Compound  Space group  Case  Theory  Remark  Result  experimental value
Bi$_{2}$Nb$_{3}$Te$_{5}$  No. 1  (001) surface plane  r2SCAN+rVV10  -  surface formation energy 0.22 J m-2  -
SiO2  Cc  -  DFT (r2SCAN)  -  ρ$_{calc}$ 2.22 g/cm³; ΔE vs. competing phases 8 meV/atom; crystal binding energy relative to isolated atoms 6.46 eV atom⁻¹  density 2.27 g/cm³ (tridymite (monoclinic)); SiO2 (α-quartz, P3121): cohesive energy 1857 kJ/mol, or 6.416 eV per atom (298 K, atomisation enthalpy at 25 °C)
FeVO4  C2/m  -  r2SCAN+U  -  magnetic moment per atom 0.00 μB per atom  -
LaBN$_{2}$  No. 4  (001) surface plane  DFT (r2SCAN)  -  surface formation energy 1.13 J m-2  -
HfZrSe2  P-6m2  -  r2SCAN+rVV10  -  E$_{form}$ -1.49 eV atom⁻¹  -
Cu$_{2}$AuVSe$_{4}$  No. 144  temperature: 600, bands: hse06, doping: 19  Boltzmann transport at a constant relaxation time (r2SCAN's bands fitted to HSE06's, with spin-orbit coupling)  -  thermoelectric power from the band structure alone for 10¹⁹ holes/cm³ at 600 K 466 μV/K; hole inertial (conductivity) effective mass at 600 K for p = 10¹⁹ cm⁻³ 0.78 m_e; hole Fermi-surface complexity factor (carrier density 10¹⁹ cm⁻³, T = 600 K) 3.8; (S²σ)_max for hole doping (CRTA, τ = 10 fs, T = 600 K) 35.7 μW/(cm K²); maximum p-type power factor along the best axis at 600 K (τ = 10 fs) 36.7 μW/(cm K²); ratio of the maximum p-type power factor along the best axis to the worst-axis power factor at the same carrier concentration and 600 K 1.1  -
Cu$_{2}$ZnBSe$_{3}$Cl  No. 31  -  hybrid DFT (HSE06)  -  HSE06 maximum zone-center phonon frequency without the non-analytical term correction 756 cm^-1; IR intensity of the strongest mode (HSE06) 795 km/mol per formula unit; summed intensity of all IR-active modes per unit volume with the HSE06 hybrid functional 11.73 km/mol per Å³; HSE06 intensity of the strongest IR band as a share of the total IR intensity 42 %; ν (strongest IR line, HSE06) 695 cm^-1  -
Mn$_{2}$Si  No. 189  -  DFT (r2SCAN)  -  energy gain of the FM state over the most stable alternative spin configuration 85 meV per magnetic atom  -
LaSb$_{3}$Te$_{7}$Se$_{2}$  No. 20  -  an independent-particle absorption spectrum (r2SCAN, shifted to HSE06's gap)  by direct transitions alone, 0.12 eV above the indirect gap  optical absorption edge taken at α = 1 μm⁻¹ 1.37 eV  -
VCr$_{2}$Si$_{6}$  No. 139  -  DFT (r2SCAN)  -  bulk modulus K 204 GPa  -
Ag$_{2}$ZnGeTe$_{4}$  No. 7  -  HSE06+D3  -  E$_{form}$ -0.18 eV atom⁻¹  -
GaTe  I4/mcm  (110) surface  r2SCAN+rVV10  may be polar  surface formation energy 0.51 J m-2  -
PrCr$_{2}$Si$_{2}$C  No. 123  (001) surface plane, another termination  DFT (r2SCAN)  -  surface formation energy 1.60 J m-2  -
MgW2O6  P42/mnm  -  DFT (r2SCAN)  -  E$_{form}$ -2.42 eV atom⁻¹  -
ZnSnTeO$_{6}$  No. 102  -  DFT (r2SCAN)  -  volume per atom 11.4 A^3/atom  -
Cu$_{3}$O  No. 134  -  DFT (r2SCAN)  -  magnetic moment per atom 0.00 μB per atom  -